Computed values

With B3LYP-D4/C-PCM with no outer waters, we obtain for [Co(C4H5O6)(H2O)4]2+ (solvent: water) (octahedral, singlet, ligand bound by 1 alcohol OH and 1 carboxyl O, protonated at alcohol O, carboxyl O and coordinated alcohol O; ligand, in any protonation state: L-tartrate) a distance from the Co center to the coordinated carboxyl oxygen of 1.858 Å, a Co–OH bond length to the ligand's alcohol group of 1.912 Å, a distance from Co to the nearest coordinated water oxygen of 1.912 Å and a longest Co–O(H2O) bond of 1.945 Å.